{"formula": "Hf3C2N", "sg": "#139", "case": "(110) slab, 4.6 Å thick film", "xc": "PET-OMat-S (machine-learned potential)", "surface energy [J/m²]": 1.6}
{"formula": "KAgSb2S4", "sg": "#5", "case": "(100) slab, 10.2 Å thick film", "xc": "PET-OMAD-S (machine-learned potential)", "surface energy [J/m²]": 0.2}
{"formula": "ScTaO4", "sg": "#65", "case": "(100) slab, 13.3 Å thick film", "xc": "DFT-PBE", "remark": "doubtful: it includes the strain energy of another functional's geometry", "surface energy [J/m²]": 1.6}
{"formula": "zincblende AlP", "sg": "#216", "case": "(110) slab, 7.8 Å thick film", "xc": "PET-MAD-S 1.6 (machine-learned potential)", "surface energy [J/m²]": 1.0}
{"formula": "delta-WN", "case": "(11-20) slab, 7.1 Å thick film", "xc": "DFT (LDA)", "surface energy [J/m²]": 2.3}
{"formula": "In2AlP2Sb", "sg": "#44", "case": "(010) slab, 8.6 Å thick film", "xc": "DFT (LDA)", "surface energy [J/m²]": 0.7}
{"formula": "Pb2TeS", "sg": "#123", "case": "(110) slab, 6.3 Å thick film", "xc": "PET-OMat-S (machine-learned potential)", "surface energy [J/m²]": 0.0}
{"formula": "Si2N2O", "sg": "#36", "case": "(010) slab, 11.0 Å thick film", "xc": "DFT (LDA)", "surface energy [J/m²]": 2.4}
{"formula": "HfSnO4", "sg": "#65", "case": "(100) slab, 10.1 Å thick film", "xc": "DFT-PBE", "surface energy [J/m²]": 1.0}
{"formula": "NbP", "sg": "#109", "case": "(110) slab, 3.5 Å thick film", "xc": "PET-MAD-S 1.6+D3(BJ) (machine-learned potential)", "surface energy [J/m²]": 2.5}
{"formula": "InGa2Al2As5", "sg": "#8", "case": "(010) slab, 4.1 Å thick film", "xc": "DFT-PBE", "surface energy [J/m²]": 0.5}
{"formula": "AuAgI2", "sg": "#160", "case": "(11-20) slab, 6.8 Å thick film", "xc": "revPBE", "remark": "doubtful: it includes the strain energy of another functional's geometry", "surface energy [J/m²]": -0.1}
{"formula": "In3PAsSb", "sg": "#44", "case": "(100) slab, 8.7 Å thick film", "xc": "LAK", "remark": "doubtful: it includes the strain energy of another functional's geometry", "surface energy [J/m²]": 0.5}
{"formula": "WMoSi4", "sg": "#12", "case": "(100) slab, 11.7 Å thick film", "xc": "DFT (LDA)", "remark": "doubtful: it includes the strain energy of another functional's geometry", "surface energy [J/m²]": 2.8}
{"formula": "B20 CoGe", "sg": "P213", "case": "(001) surface, 4.6 Å film", "xc": "DFT (LDA)", "remark": "doubtful: it includes the strain energy of another functional's geometry", "surface energy [J/m²]": 1.7}
{"formula": "Ti", "sg": "#191", "case": "(10-10) slab, 12.9 Å thick film", "xc": "RPBE", "surface energy [J/m²]": 1.9, "experimental value": "Ti (phase not stated): mean surface energy 1.69 J/m² (at the melting point)"}
{"formula": "MoRuSi", "sg": "F-43m", "case": "(110) surface, 4.1 Å film", "xc": "DFT (LDA)", "remark": "doubtful: it includes the strain energy of another functional's geometry", "surface energy [J/m²]": 2.8}
{"formula": "NbTi", "sg": "#65", "case": "(100) slab, 8.1 Å thick film", "xc": "DFT-PBE", "remark": "doubtful: it includes the strain energy of another functional's geometry", "surface energy [J/m²]": 1.9}
{"formula": "B20 NiSi", "case": "(001) slab, 9.0 Å thick film", "xc": "DFT-PBE", "surface energy [J/m²]": 0.8}
{"formula": "In5P4Sb", "sg": "R3m", "case": "(11-20) surface, 6.4 Å film", "xc": "PET-OMAD-S+D3(BJ) (machine-learned potential)", "surface energy [J/m²]": 0.9}
{"formula": "SrCaF4", "sg": "R-3m", "case": "(11-20) surface, 7.9 Å film", "xc": "PET-MAD-S 1.6 (machine-learned potential)", "surface energy [J/m²]": 0.6}
{"formula": "CoZn", "sg": "P6/mmm", "case": "(10-10) surface, 11.3 Å film", "xc": "PET-OMat-S (machine-learned potential)", "surface energy [J/m²]": 1.3}
{"formula": "NiFe", "sg": "#166", "case": "(11-20) slab, 4.9 Å thick film", "xc": "DFT-PBEsol", "surface energy [J/m²]": 2.6}
{"formula": "RuSeTe", "sg": "#31", "case": "(100) slab, 9.9 Å thick film", "xc": "BLYP", "remark": "doubtful: it includes the strain energy of another functional's geometry", "surface energy [J/m²]": 0.7}
{"formula": "Zn3GeO4", "sg": "#160", "case": "(11-20) slab, 6.8 Å thick film", "xc": "SevenNet-0 (machine-learned potential)", "surface energy [J/m²]": 0.4}
{"formula": "AuCuSn2", "sg": "#187", "case": "(11-20) slab, 6.5 Å thick film", "xc": "DFT-PBE", "surface energy [J/m²]": 0.7}
{"formula": "zincblende GaAs", "case": "(110) slab, 18.3 Å thick film", "xc": "PET-MAD-S 1.6 (machine-learned potential)", "surface energy [J/m²]": 0.7, "experimental value": "surface energy 0.76 J/m² (single crystal, (110) face, double cantilever beam)"}
{"formula": "In2GaNAs2", "sg": "#44", "case": "(100) slab, 7.8 Å thick film", "xc": "DFT-PBE", "surface energy [J/m²]": 0.3}
{"formula": "PtCuSn2", "sg": "#164", "case": "(11-20) slab, 6.2 Å thick film", "xc": "MACE-MPA-0 (machine-learned potential)", "surface energy [J/m²]": 0.8}
{"formula": "Ca2Cu", "sg": "#62", "case": "(010) slab, 6.2 Å thick film", "xc": "PET-OMat-S (machine-learned potential)", "surface energy [J/m²]": 0.6}
{"formula": "Ti2SiGe3", "sg": "#5", "case": "(100) slab, 8.7 Å thick film", "xc": "DFT-r2SCAN", "remark": "doubtful: it includes the strain energy of another functional's geometry", "surface energy [J/m²]": 1.5}
{"formula": "CoAgSb2", "sg": "#164", "case": "(10-10) slab, 7.0 Å thick film", "xc": "DFT (LDA)", "surface energy [J/m²]": 1.0}